Computed values

- OsSb4 (space group C222_1): r2SCAN min. optical phonon freq. at Γ (imag. as negative) 68.34 cm⁻¹
- PdCu2 (space group C2/m), +2.4% uniaxial strain along [100], other dimensions held: PBEsol min. optical phonon freq. at Γ (imag. as negative) 102.9 cm⁻¹